First-principles data

When a neutral oxygen vacancy (V$_{\mathrm{O}}$) (next to 6 Ba) in Ba$_4$RhO$_6$ [I4/mmm] (33-atom cell) is calculated with HSEsol (remark: doubtful: the run may have ended in a false, metastable or unconverged electronic or spin state), the DOS near E$_F$ (about ±0.4 eV) is 0.228 states/eV per atom.
When silicon replacing phosphorus (Si$_{\mathrm{P}}$) (site 1 of 3) in In$_7$N$_3$P$_3$As [Cm] (1 in 6) is calculated with HSE06 hybrid DFT, the DOS near E$_F$ (about ±0.4 eV) is 0.072 states/eV per atom.